{"compound": "FePbIn2Cl6", "space_group": "R-3", "system": "-1.6% uniaxial strain along [11-20]", "method": "AM05", "density of states within about 0.2 eV of the Fermi level [states/eV per atom]": 0.756, "spin polarisation near the Fermi level [%]": -100, "largest spin moment on one atom [μB]": 3.458}
{"compound": "Mo2TaTe6", "space_group": "C2/m", "method": "r2SCAN+rVV10", "density of states within about 0.2 eV of the Fermi level [states/eV per atom]": 0.302}
{"compound": "In2Li2YCa", "space_group": "P-3m1", "method": "r2SCAN meta-GGA", "density of states within about 0.2 eV of the Fermi level [states/eV per atom]": 0.583}
{"compound": "In4NP2As", "space_group": "Pmm2", "method": "r2SCAN meta-GGA", "density of states within about 0.2 eV of the Fermi level [states/eV per atom]": 0.020}
{"compound": "PbCu7", "space_group": "Fm-3m", "method": "DFT-LDA", "density of states within about 0.2 eV of the Fermi level [states/eV per atom]": 0.287}
{"compound": "AlRuMg", "space_group": "Amm2", "method": "r2SCAN meta-GGA", "density of states within about 0.2 eV of the Fermi level [states/eV per atom]": 0.352}
{"compound": "Co2FeTi2", "space_group": "Immm", "system": "-2% uniaxial strain along [001]", "method": "GGA-PBEsol", "density of states within about 0.2 eV of the Fermi level [states/eV per atom]": 1.190, "spin polarisation near the Fermi level [%]": -19.63, "largest spin moment on one atom [μB]": 1.386, "energy relative to the unstrained cell [meV/atom]": 2.266, "uniaxial stress, positive in tension [GPa]": -2.819}
{"compound": "TaMo3", "space_group": "Fm-3m", "method": "r2SCAN meta-GGA", "density of states within about 0.2 eV of the Fermi level [states/eV per atom]": 0.463, "mean Fermi velocity [10⁵ m/s]": 7.386, "shear modulus (Hill average) [GPa]": 111.0, "Young's modulus (Hill average) [GPa]": 291.1, "elastic constant C11 [GPa]": 459.3, "elastic constant C12 [GPa]": 157.5}